W7Ag (Cmmm) by EAM (force field) (remark: doubtful: the cell is unstable against strain in DFT) => incompressibility 261 GPa
Zr4Sn (Imma) by DFT-HSE06 => incompressibility 105 GPa
MgSc2Co (P4/mmm) by PET-OMat-S (machine-learned potential) => incompressibility 62 GPa
ScRuIn (P-62m) by DFT-PBEsol => incompressibility 126 GPa
CuIn4 (P4/nbm) by MACE-MPA-0 (machine-learned potential) => incompressibility 42 GPa
Sc3Hf2ZrRu3Ir3 (Imm2) by PET-OMat-S (machine-learned potential) => incompressibility 177 GPa
Ti2GeN (P63/mmc) by PET-MAD-S 1.6 (machine-learned potential) => incompressibility 163 GPa
LaZn3Ge (Fmm2) by DFT-r2SCAN => incompressibility 81 GPa
Mg6SeSTe4 (Cm) by PET-OMat-S+D3(BJ) (machine-learned potential) => incompressibility 42 GPa
FeAg6Cu2 (Fmmm) by EAM (force field) => incompressibility 118 GPa
Ba3Sr3Sn2O2 (R-3m) by DFT-PBEsol => incompressibility 45 GPa
TiMo6 (Fmmm) by EAM (force field) => incompressibility 230 GPa
Pb2CdS2Se (I4/mmm) by DFT (LDA) => incompressibility 66 GPa
RhTeBr (P3m1) by LDA+SOC => incompressibility 36 GPa
Au2CuSn3 (Cmcm) by DFT-HSE06 => incompressibility 81 GPa
IrNi2 (I4/mmm) by HISS => incompressibility 277 GPa